crystal; symmetry; functional; density of states within about 0.4 eV of the Fermi level [states/eV per atom]; highest zone-centre vibration of the computed cell [cm⁻¹]
Sc3Ir2Tl; P4/mmm; r²SCAN; 0.425; 319.6